DFT results

HSE06 ΔSCF on r²SCAN+rVV10 geometries gives a C atom (in C2H6GaN; bonded to 3 H and N; one of 2 alike) of the adsorbed product of the step O-Ga(NMe2)2* + H → O-Ga(NMe2)* + HNMe2 (earlier: Ga(NMe2)3 monomer binds at O-H and loses NMe2 as HNMe2) on α-cristobalite SiO2(101) with 4.9 single silanols per nm² (coverage 0.61 per nm²) (remark: its lab check passed, but had no case like this; the product may have lower forms) a C 1s binding energy (referenced to the vacuum level of the adsorbate-free surface, calibrated to one measured line) of 291.24 eV.
PBEsol ΔSCF on r²SCAN+rVV10 geometries predicts that a C atom (bonded to O and 2 C; one of 2 alike) of intact adsorbed acetylacetone (enol) on surface-fluorinated monoclinic HfO2(001) bearing 7.6 bridging fluorine atoms per square nanometer (coverage 0.95 × 10¹⁴ cm⁻²) (remark: its lab check passed, but had no case like this; one of several forms of this termination; the surface is metastable, as it has a lower form; less sure, as electrons probably drifted into a level that the hole pulls down) has a C 1s binding energy (referenced to the vacuum level of the adsorbate-free surface, calibrated to one measured line) of 293.42 eV.
PBEsol ΔSCF on r²SCAN+rVV10 geometries predicts that a C atom (bonded to 3 H and Hf, and to 3 Ru of the surface) of intact adsorbed Hf(MeCp)2Me(OMe) on uncovered (0001) face of ruthenium (coverage 0.63 × 10¹⁴ cm⁻²) (remark: its lab check passed, but had no case like this; partly dissociated, with a bond stretched by over 18%; at best metastable, as a reacted form is lower) has a C 1s core-level binding energy relative to E_F (calibrated against one experimental peak) of 284.80 eV.
r²SCAN ΔSCF on r²SCAN+rVV10 geometries gives a C atom (in a molecule with no bond to the surface; bonded to 3 H and Ga; C-Ga 1.88 Å) of intact adsorbed GaMe3 on bare β-Si3N4(10-10) (coverage 0.76 per nm²) (remark: its lab check passed, but had no case like this; partly dissociated, with a bond stretched by over 18%; at best metastable, as a reacted form is lower; less sure, as electrons probably drifted into a level that the hole pulls down) a C 1s binding energy (referenced to the vacuum level of the adsorbate-free surface, calibrated to one measured line) of 290.42 eV.